Calculated properties

Compound	Space group	Functional	Remark	Highest optical phonon frequency at Γ [cm-1]
WTi2ZrN4	No. 10	PET-OMat-S (machine-learned potential)	without LO-TO splitting	556
WNb2SnS8	No. 12	GFN1-xTB (tight binding)	without LO-TO splitting	376